Simulation summary

| crystal | symmetry | functional | result |
|---|---|---|---|
| rhombohedral CsLiPb2 | R-3m | HSE06 with spin-orbit coupling | Eg (HSE06+SOC) 0.00 eV; topological energy gap from the HSE06 hybrid functional 0.00 eV |
| TaSeS2 | P21/m | HSE06 with spin-orbit coupling | Eg (HSE06+SOC) 0.05 eV; signed inversion gap at the HSE06 level (positive if normal, negative if inverted) 0.15 eV; topological energy gap from the HSE06 hybrid functional 0.00 eV |